Simulation summary

DFT (r2SCAN) gives Rh on Ti's site in Ti3SiC2 (P63/mmc) (the lowest of the inequivalent sites) a partial charge on rhodium from Bader analysis of -0.19 e, a μ(Rh) of 0 μ_B, an Ω_rel of -2.7 Å3, a minimum Rh-C distance of 2.19 Å and a minimum Rh-Si distance of 2.51 Å. r2SCAN on r2SCAN+rVV10 geometries predicts that a surface Rh atom (bonded to H and 9 Rh, and to C of the adsorbate; 0.1 Å above the adsorbate-free surface's top heavy atom) beside the adsorbed product of the step OMe* → O* + CH3* (earlier: OMe is adsorbed alone) on Rh(111) (clean surface) (adsorption density 1.01 nm⁻²) (remark: the product may have lower forms) has a ground-state Bader charge of Rh of 0.05 e and a final-state Bader charge of Rh, including the core-hole charge of -0.07 e. DFT (r2SCAN) predicts that an extra Rh atom in amorphous GeSe2 (charge -1, mean over cells' lowest sites) (remark: a learned potential made the glass; the guest binds to a flaw of the glass in some cells) has a Bader partial charge of rhodium of 0.09 e and a net magnetic moment (spin) of 0.0 μ_B. DFT (r2SCAN) predicts that an extra Rh atom in amorphous Sc2O3 (charge +1, mean over cells) (remark: a learned potential made the glass) has a Bader atomic charge of Rh at the migration starting point of 0.44 e, a N↑ − N↓ in the initial state of migration of 0.0 μ_B, a nearest-neighbor distance of Rh in the initial state of migration of 2.02 Å and a deformation energy of the glass, initial site of the hop of 1.32 eV.